Calculated properties

NbWRu2Ni2 (space group Imm2) / GGA-PBEsol / density of states within about 0.2 eV of the Fermi level 1.279 states/eV per atom
Ba2Mg4Cu2ZnCd (space group P4mm) / GGA-PBEsol / lowest optical phonon at the zone centre (negative if imaginary) 29.32 cm⁻¹
Ag2ZnGa2S5 (space group Cm) / GGA-PBEsol / theoretical band gap 0.39 eV
AsTe2 (space group C2/m) / GGA-PBEsol / volume 27.5 Å³/atom